## Cu8 Pb1 Pt6 Sn1 (space group P-1, triclinic), biaxially strained by -1.5% in the (001) plane
PET-OMat-S (machine-learned potential) results
atomic volume: 15 Å³/atom

## Fe1 Pt1 Se4 (space group P21/c, monoclinic), lattice parameters set to FeNiSe4 values
DFT-r2SCAN results
density of states N(E) averaged over approximately EF ± 0.4 eV: 0.668 states/eV per atom
G_VRH: 66.65 GPa
aggregate Young's modulus Y (VRH): 173.6 GPa
Poisson's ratio (Voigt–Reuss–Hill average): 0.303
polycrystalline longitudinal sound velocity: 5.064 km s⁻¹
shear sound speed (polycrystalline): 2.694 km s⁻¹

## Cu2Sb-type manganese aluminum germanide, biaxially strained by -1.5% in the (001) plane
DFT-PBEsol results
cell length a: 3.790 Å
c-axis length: 5.881 Å
density ρ: 6.075 g/cm^3
average nearest-neighbor distance: 2.502 Å
minimum first-shell coordination distance d_min of Al: 2.519 Å
longest Al bond length in the first coordination shell: 2.683 Å
measured: unstrained MnAlGe (Cu2Sb type, P4/nmm): a = 3.914, c = 5.933 Å; unstrained MnAlGe (tetragonal, P4/nmm): density = 5.65 g/cm³

## Bi1 Cs1 Na2 (space group R3m, rhombohedral)
DFT-HSE06 results
calculated direct gap Eg,dir: 0.333 eV

## Pt4Ag3Sn (space group I4/mmm), +1.2% biaxial strain in the (110) plane
DFT-HSE06 results
remark: doubtful: the k-mesh, or the interpolation on it, may be too coarse
density of states N(E) averaged over approximately EF ± 0.2 eV: 0.317 states/eV per atom

## K1 La2 Nb1 O6 (space group C2/m, monoclinic)
DFT-HSE06 results
calculated band gap: 5.3 eV

## Co1 Mo4 Rh1 (space group F-43m, cubic)
DFT-PBEsol results
formation energy per atom: 0.4 eV/atom

## Fe4 Ti5 W1 (space group P4/mmm, tetragonal), under an applied pressure of 4 GPa
MACE-MPA-0 (machine-learned potential) results
atomic volume: 13 Å³/atom

## La1 O1 Si1 (space group R-3m, rhombohedral)
DFT-PBEsol results
atomic volume: 20 Å³/atom

## Hf3 O8 V1 (space group Pm, monoclinic)
PET-OMat-S (machine-learned potential) results
remark: doubtful
atomic volume: 20 Å³/atom

## As3 Ga2 In4 P3 (space group P3m1, trigonal)
DFT-r2SCAN results
cell length a: 4.142 Å
c-axis length: 20.35 Å
density ρ: 5.032 g/cm^3
average nearest-neighbor distance: 2.488 Å

## Ir4 Nb5 Pd1 (space group P4/mmm, tetragonal)
PET-MAD-S 1.6 (machine-learned potential) results
formation energy per atom: -0.5 eV/atom

## Cu1 Ni1 Si1 Sr1 (space group P63mc, hexagonal)
MACE-MPA-0 (machine-learned potential) results
lowest Γ-point phonon frequency excluding acoustic modes (imaginary reported as negative): 42.47 1/cm

## ordered Hf0.25Zr0.75Se3 (space group Cm, monoclinic), uniaxial strain ε = +3% along [010]
SevenNet-0+D3(BJ) (machine-learned potential) results
ΔE vs. the undeformed cell: 3.639 meV/atom
uniaxial stress (tension positive): 1.737 GPa

## C5H9NO6S (space group P-1, triclinic), uniaxial strain ε = +3% along [001]
rVV10 results
calculated band gap: 3.0 eV

## Cd2 La3 Sn2 (space group Immm, orthorhombic)
vdW-DF results
density of states N(E) averaged over approximately EF ± 0.2 eV: 0.966 states/eV per atom